La$_4$CoMn$_3$O$_{12}$ in P$\bar{1}$ was studied in r²SCAN+U, where its density of states at the Fermi level equals 0.017 per eV per atom. Within r²SCAN+rVV10, CuKRbBr4 in P2_1/m is found to have a m*$_{DOS}$ (electrons) of 5.5 m₀, an effective density of states in the conduction band at room temperature of 3.2e+20 per cm³, a gap to the next-higher conduction band in the same spin channel of 0.00 eV, a hole effective mass m$_p$* of 19 m₀, a density of states effective mass of holes of 13 m₀ and a valence-band effective DOS at room temperature of 1.1e+21 per cm³.